Compound & Symmetry & Method & cV(298 K) [J g⁻¹ K⁻¹] \\
\hline
tetragonal SmMg₂H₇ & P4₁2₁2, No. 92 & r²SCAN & 0.533 \\
orthorhombic ZnGeAsP & I2₁2₁2₁, No. 24 & r²SCAN & 0.370 \\
tetragonal BaSr₂AlO₄F & I4/mcm, No. 140 & r²SCAN & 0.437 \\
orthorhombic AlNbO₄ & Pbcn, No. 60 & r²SCAN & 0.570 \\
Sn2MoF8 & P-1 & r²SCAN+U+rVV10 & 0.491 \\
trigonal AlGeO₃ & P3̄1m, No. 162 & r²SCAN & 0.567 \\
Co(SO4)F & P-1 & r²SCAN+U & 0.677 \\
orthorhombic Zn₂NF & Pna2₁, No. 33 & r²SCAN & 0.496 \\
orthorhombic GeAs₂Te₄ & Pnma, No. 62 & r²SCAN+rVV10 & 0.232 \\
orthorhombic CsCeCuS₃ & Cmcm, No. 63 & r²SCAN+rVV10 & 0.324 \\
monoclinic BaMnAlF₇ & C2/c, No. 15 & r²SCAN+U & 0.589 \\
Rb8I4Br3Cl & R-3m & r²SCAN+rVV10 & 0.269 \\